Calculated properties

According to r²SCAN+rVV10, Ba2ZnBi2 (Ibam) has a dω/dP of the highest-frequency phonon of 5.7 cm-1/GPa, a Grüneisen parameter γi of the highest-wavenumber mode of 1.20, a minimum of −∂ln ωi/∂ln V over modes with ωi ≥ 50 cm-1 of 0.2 and a bulk modulus of elasticity of 33 GPa.
At the r²SCAN+rVV10 and r²SCAN level, ZnBeTe2 (Pmc21) shows an average energy of the polar longitudinal-optic modes of 34 meV.
According to HSE06+SOC, positive charge carriers (holes) in MgZn2(AsO4)2 (P21/c) has a S (900 K, doping 1e+18 cm⁻³) of 824 μV K⁻¹, a S (900 K, doping 1e+19 cm⁻³) of 626 μV K⁻¹, a S (900 K, doping 1e+20 cm⁻³) of 427 μV K⁻¹ and a S (900 K, doping 1e+21 cm⁻³) of 226 μV K⁻¹.
According to r²SCAN+rVV10 and r²SCAN, RbAuBr4 (P21/c) has a position of the strongest Raman peak of 205 cm^-1, a percentage share of the strongest Raman line in the spectrum's area of 40, a scattering efficiency of the most intense Raman band of 5500 ×10⁻⁹ per cm per sr, a Raman efficiency summed over all modes of 14000 ×10⁻⁹ per cm per sr and a ⟨ε∞⟩ of 4.25.
According to r²SCAN+U, MnNbVO6 (Cm) (T/K = 300) has a lattice thermal conductivity (kL) of 2.4 W/(m·K), an isotopically pure κph of 2.4 W/(m·K), a lattice thermal conductivity at a crystallite size of 100 nm of 2.1 W/(m·K), a phonon thermal diffusivity Dph of 0.92 mm²/s, an isochoric heat capacity per unit volume of 2.60 MJ/(m³ K) and a heat-capacity-weighted anharmonic phonon linewidth as a percentage of frequency of 5.2.
According to r2SCAN, chalcopyrite CuGaSe2 has an average linear thermal expansion coefficient at 300 K of 9.8 ×10⁻⁶ K⁻¹, an average linear CTE (300–1000 K) of 10.3 ×10⁻⁶ K⁻¹, a coefficient of thermal expansion at 300 K in the full quasiharmonic approximation of 10.3 ×10⁻⁶ K⁻¹, a mode-averaged Grüneisen parameter ⟨γ⟩ at T = 300 K of 1.12, a (∂P/∂T)_V at 300 K of 2.0 MPa/K and a relative volume increase due to zero-point motion of 0.45 % of volume. In the lab, it shows a linear thermal expansion coefficient of 5.2 10⁻⁶/K (chalcopyrite, along c, 300 to 670 K).
According to r²SCAN+rVV10, ordered Sn0.5Ge0.5Se (Pmn21) (T/K = 600) has a lattice thermal conductivity (kL) of 1.1 W/(m·K), an isotopically pure κph of 1.1 W/(m·K), a lattice thermal conductivity at a crystallite size of 100 nm of 0.96 W/(m·K), a phonon thermal diffusivity Dph of 0.68 mm²/s, an isochoric heat capacity per unit volume of 1.62 MJ/(m³ K) and a heat-capacity-weighted anharmonic phonon linewidth as a percentage of frequency of 3.6.
According to r2SCAN, Na3Sn2ClF6 (R-3c) has a dNN(Sn–F) of 2.08 Å, a dNN(Na–F) of 2.27 Å and a dNN(Na–Cl) of 2.82 Å.
At the r²SCAN and r²SCAN+rVV10 level, PtSe2O5 (C2/c) shows a maximum polar-mode LO frequency ωLO of 817 cm^-1.
According to r2SCAN, Cu2ZnSiTe2S2 (C2) has an effective e33 along the optimum direction of 0.08 C/m2, a piezoelectric coefficient d33 maximized over crystal orientation of 0.8 pC/N, a largest piezoelectric shear constant d of 1.6 pC/N, a hydrostatic d coefficient magnitude of 0.8 pC/N, a longitudinal g_max of 8.0 mV m/N and a highest thickness coupling coefficient k_t² of 0.1 %.
At the r2SCAN level, CaTiSiO5 (C2/c) (T/K = 300) shows a phonon frequency below which 50% of the heat is carried for a grain size of 100 nm of 149 cm^-1 and a phonon frequency below which 90% of the heat is carried for a grain size of 100 nm of 496 cm^-1.
At the HSE06+SOC level, Ba5Sb2O2 (P4/mmm) shows a Seebeck coefficient S of the undoped material at 600 K of -20 μV K⁻¹ and a Seebeck coefficient S of the undoped material at 900 K of -33 μV K⁻¹.
According to r²SCAN+SOC, 6R-CaSi2 (remark: The undoped crystal's own electrons and holes change the coefficient by 10 μV/K or more up to 10²¹ per cm³ at 300 K, up to 10²¹ at 600 K and up to 10²¹ at 900 K, and the second set's often at heavier doping and lower temperature too. Those values, of which some even have their sign reversed, hang on the overlap, and on giving electrons and holes the same relaxation time. r2SCAN can close a real gap. HSE06 gives these bands no gap) has a Seebeck coefficient S of the undoped material at 300 K of -11 μV K⁻¹, a Seebeck coefficient S of the undoped material at 600 K of -20 μV K⁻¹ and a Seebeck coefficient S of the undoped material at 900 K of -28 μV K⁻¹.
At the r²SCAN+SOC level, electron transport in YAlO3 (R-3c) shows a S (600 K, doping 1e+18 cm⁻³) of -702 μV K⁻¹, a S (600 K, doping 1e+19 cm⁻³) of -504 μV K⁻¹, a S (600 K, doping 1e+20 cm⁻³) of -307 μV K⁻¹ and a S (600 K, doping 1e+21 cm⁻³) of -128 μV K⁻¹.
At the r2SCAN level, CoIn3 (P42/mnm) shows a critical temperature for superconductivity with Coulomb parameter μ* = 0.10 of 0.00 K and a critical temperature for superconductivity with Coulomb parameter μ* = 0.16 of 0.00 K.
At the r2SCAN level, CaGa (Cmcm) shows a phonon energy ħω below which 50% of the resistivity ρ(77 K) arises of 6.5 meV.
According to HSE06+SOC, electron transport in AgVF6 (C2/m) (remark: The electrons are so heavy that they may hop rather than move in bands, which the calculation assumes) has a peak relaxation-time-normalized power factor at 300 K of 9.2 ×10¹⁰ W/(m K² s), a peak relaxation-time-normalized power factor at 600 K of 8.2 ×10¹⁰ W/(m K² s) and a peak relaxation-time-normalized power factor at 900 K of 6.2 ×10¹⁰ W/(m K² s).
According to r2SCAN, SrZnSbF (P4/nmm) (T/K = 300) (remark: These force constants put the top of the spectrum at 290 cm⁻¹, where frozen waves give 316, so the fit is doubtful) has a force from third-order IFCs as % of that from second-order IFCs at classical thermal displacements of 25, a percent of heat-carrying phonon scattering due to four-phonon processes of 14 and a wave-like tunneling share of κL in percent of 5.
At the PBEsol+U level, MgRuO4 (P2/c) shows an ε(0) of 25.5.
According to r²SCAN+U, Mg2MnO2(BO3) (Pbam) has a magnetization M of 0.00 Bohr magnetons per atom.
At the r2SCAN level, Mg2ZnSe2S (Cmc21) shows a largest phonon frequency in the Brillouin zone of 377 cm^-1, a frequency of the uppermost LO branch as q → 0 of 377 cm^-1, a DOS-weighted average phonon frequency ωav of 196 cm^-1, a θD (from mean phonon frequency) of 376 K, a maximum phonon gap of 14 cm^-1 and a zero-point energy of 36.5 meV atom⁻¹.
At the r2SCAN level, YbRu2Ge2 (I4/mmm) shows a formation enthalpy of -0.61 eV per atom.
According to r2SCAN, GaSbO4 (P21/c) (at 300 K) has a lattice contribution to the thermal conductivity along a within one grain of size 100 nm of 12 W/(m·K), a phonon thermal conductivity in the b direction inside one 100 nm grain of 10 W/(m·K) and an intragrain lattice thermal conductivity along c for a grain size of 100 nm of 13 W/(m·K).
At the r²SCAN+rVV10 level, 2H-MoSe2 shows a Δa/a0 in percent at a ΔV/V0 of 1% of 0.09 and a percent change in lattice parameter c per 1% change in volume of 0.82.
According to r²SCAN+SOC, skutterudite IrP3 (Im-3) (remark: The undoped crystal's own electrons and holes change the coefficient by 10 μV/K or more up to 10¹⁸ per cm³ at 600 K and up to 10¹⁹ at 900 K, and the second set's often at heavier doping and lower temperature too. Those values hang on the gap, and on giving electrons and holes the same relaxation time. r2SCAN usually makes a gap too narrow. HSE06 gives these bands a gap of 0.78 eV) has a Seebeck coefficient S of the undoped material at 300 K of 367 μV K⁻¹, a Seebeck coefficient S of the undoped material at 600 K of 185 μV K⁻¹ and a Seebeck coefficient S of the undoped material at 900 K of 129 μV K⁻¹.
At the r2SCAN level, La6MgGe2S14 (P3) shows a vibrational contribution to the free energy at 50 K of 36 meV atom⁻¹, a vibrational contribution to the free energy at 100 K of 33 meV atom⁻¹, a vibrational contribution to the free energy at 200 K of 16 meV atom⁻¹, a vibrational contribution to the free energy at 298 K of -12 meV atom⁻¹, a vibrational contribution to the free energy at 600 K of -137 meV atom⁻¹ and a vibrational contribution to the free energy at 1000 K of -362 meV atom⁻¹.
According to r²SCAN+SOC, holes in CaSnS2F (P4/nmm) (remark: The undoped crystal's own electrons and holes change the coefficient by 10 μV/K or more up to 10²⁰ per cm³ at 300 K, up to 10²¹ at 600 K and up to 10²¹ at 900 K, and the second set's often at heavier doping and lower temperature too. Those values, of which some even have their sign reversed, hang on the overlap, and on giving electrons and holes the same relaxation time. r2SCAN can close a real gap) has a S (300 K, doping 1e+18 cm⁻³) of -3 μV K⁻¹, a S (300 K, doping 1e+19 cm⁻³) of -3 μV K⁻¹, a S (300 K, doping 1e+20 cm⁻³) of -3 μV K⁻¹ and a S (300 K, doping 1e+21 cm⁻³) of -4 μV K⁻¹.
According to r2SCAN, SrZrF6 (Cmme) (remark: has imaginary modes) has a maximum imaginary frequency in the phonon spectrum (given as negative) of -20 cm^-1, a largest phonon frequency in the Brillouin zone of 612 cm^-1 and a frequency of the uppermost LO branch as q → 0 of 612 cm^-1.
At the r2SCAN level, Hg2Zn2OF6 (Fd-3m) shows a single-axis rms displacement u_rms (Hg, 298 K) of 0.096 Å, a single-axis rms displacement u_rms (Zn, 298 K) of 0.085 Å, a single-axis rms displacement u_rms (O, 298 K) of 0.102 Å and a single-axis rms displacement u_rms (F, 298 K) of 0.115 Å.
According to r2SCAN, the Ti 2p level in Ti6O (P-31c) (reference: titanium, in space group 194) has a binding energy relative to the Fermi level of 453.83 eV, a core-level binding energy shift of 0.03 eV, an initial-state BE shift of 0.00 eV and a final-state contribution to the core-level shift of 0.04 eV.
At the r²SCAN+rVV10 and r²SCAN level, Sn2Sb2Te5 (P-3m1) shows a strongest infrared line wavenumber of 36 cm^-1, an integrated molar absorption coefficient of the strongest IR band of 8475 km/mol, a total intensity of the IR-active modes of 10472 km/mol and a maximum polar-mode LO frequency ωLO of 161 cm^-1.
According to r²SCAN+SOC, Li4RhH5 (I4/mmm) (remark: The undoped crystal's own electrons and holes change the coefficient by 10 μV/K or more up to 10²¹ per cm³ at 300 K, up to 10²¹ at 600 K and up to 10²¹ at 900 K, and the second set's often at heavier doping and lower temperature too. Those values, of which some even have their sign reversed, hang on the overlap, and on giving electrons and holes the same relaxation time. r2SCAN can close a real gap) has an intrinsic carrier concentration at 300 K of 4.2e+21 per cm³, an intrinsic carrier concentration at 600 K of 4.2e+21 per cm³ and an intrinsic carrier concentration at 900 K of 4.3e+21 per cm³.